Calculated properties

1. ordered Cd0.25Hg0.75SnSe in P3m1: GGA-PBEsol energy of mixing from HgSnSe and CdSnSe in the P3m1 structure 1.263 meV/atom
2. Cd3HgSn4Se4 in P3m1: DFT-LDA (remark: doubtful: it includes the strain energy of another functional's geometry) energy of mixing from HgSnSe and CdSnSe in the P3m1 structure 1.031 meV/atom